With mBEEF, we obtain for La2CuSi (Pmm2) an E_form of -0.38 eV atom⁻¹.